GGA-PBEsol run on monoclinic Eu₂Li₂Te₂HF (P2₁/m, monoclinic), m/n superlattice, m = 2, n = 2 finished: theoretical density = 6.109 g/cc, ⟨d_NN⟩ = 2.583 Å, unit-cell parameter a = 8.443 Å, length of lattice vector b = 4.214 Å, lattice constant c = 9.062 Å, angle β between the conventional lattice vectors a and c = 90.05 deg
r²SCAN run on hexagonal Ti₄AlGaO₂ (P6̄m2, hexagonal), m/n superlattice, m = 1, n = 1 finished: theoretical density = 5.212 g/cc, ⟨d_NN⟩ = 2.286 Å, unit-cell parameter a = 2.898 Å, lattice constant c = 14.02 Å, mean interatomic distance between aluminum and its 12 nearest neighbouring atoms = 2.834 Å, mean interatomic distance between gallium and its 12 nearest neighbouring atoms = 2.817 Å
r²SCAN run on tetragonal TaMnO₂F₄ (P4/mmm, tetragonal), m/n superlattice, m = 2, n = 2 (remark: not the ground state) finished: theoretical density = 4.811 g/cc, ⟨d_NN⟩ = 1.895 Å, unit-cell parameter a = 3.984 Å, lattice constant c = 14.96 Å, mean interatomic distance between tantalum and its 6 nearest neighbouring atoms = 1.956 Å, mean interatomic distance between manganese and its 6 nearest neighbouring atoms = 1.953 Å
r²SCAN run on tetragonal Ta₂VMn (P4/mmm, tetragonal) finished: theoretical density = 13.01 g/cc, ⟨d_NN⟩ = 2.670 Å, unit-cell parameter a = 3.077 Å, lattice constant c = 6.309 Å, mean interatomic distance between vanadium and its 8 nearest neighbouring atoms = 2.723 Å
GGA-PBEsol run on tetragonal BaSr₂Mg (P4mm, tetragonal) finished: theoretical density = 3.049 g/cc, ⟨d_NN⟩ = 3.760 Å, unit-cell parameter a = 4.221 Å, lattice constant c = 10.29 Å, mean interatomic distance between strontium and its 13 nearest neighbouring atoms = 4.164 Å
r²SCAN run on Cu6InSn (P4/mmm), 1 + 1 superlattice finished: theoretical density = 9.182 g/cc, ⟨d_NN⟩ = 2.683 Å, unit-cell parameter a = 3.860 Å, lattice constant c = 7.463 Å, mean interatomic distance between tin and its 12 nearest neighbouring atoms = 2.697 Å, mean interatomic distance between indium and its 12 nearest neighbouring atoms = 2.701 Å
r²SCAN run on HfTiAs (I4/mmm), 1 + 1 superlattice finished: theoretical density = 9.335 g/cc, ⟨d_NN⟩ = 2.626 Å, unit-cell parameter a = 3.866 Å, lattice constant c = 14.34 Å, mean interatomic distance between titanium and its 5 nearest neighbouring atoms = 2.732 Å, mean interatomic distance between hafnium and its 5 nearest neighbouring atoms = 2.753 Å
r²SCAN run on tetragonal TaNb₃Co₂Ni₂ (I4mm, tetragonal), m/n superlattice, m = 1, n = 1 finished: theoretical density = 10.15 g/cc, ⟨d_NN⟩ = 2.549 Å, unit-cell parameter a = 4.441 Å, lattice constant c = 11.53 Å, mean interatomic distance between nickel and its 9 nearest neighbouring atoms = 2.592 Å, mean interatomic distance between cobalt and its 9 nearest neighbouring atoms = 2.589 Å
r²SCAN run on tetragonal Co₂HfSiGe (I4mm, tetragonal), m/n superlattice, m = 3, n = 3 finished: theoretical density = 9.712 g/cc, ⟨d_NN⟩ = 2.370 Å, unit-cell parameter a = 3.733 Å, lattice constant c = 29.23 Å, mean interatomic distance between silicon and its 5 nearest neighbouring atoms = 2.241 Å, mean interatomic distance between germanium and its 5 nearest neighbouring atoms = 2.304 Å
GGA-PBEsol run on tetragonal RhCu₃ (I4/mmm, tetragonal) finished: theoretical density = 10.14 g/cc, ⟨d_NN⟩ = 2.560 Å, unit-cell parameter a = 3.669 Å, lattice constant c = 7.144 Å, mean interatomic distance between copper and its 12 nearest neighbouring atoms = 2.572 Å
r²SCAN run on tetragonal WNi₃ (P4/mmm, tetragonal) finished: theoretical density = 12.62 g/cc, ⟨d_NN⟩ = 2.494 Å, unit-cell parameter a = 2.627 Å, lattice constant c = 6.862 Å, mean interatomic distance between tungsten and its 12 nearest neighbouring atoms = 2.611 Å
r²SCAN run on TiCoGe (Pnma) finished: theoretical density = 7.317 g/cc, ⟨d_NN⟩ = 2.437 Å, unit-cell parameter a = 6.202 Å, length of lattice vector b = 3.779 Å, lattice constant c = 6.950 Å, mean interatomic distance between germanium and its 9 nearest neighbouring atoms = 2.522 Å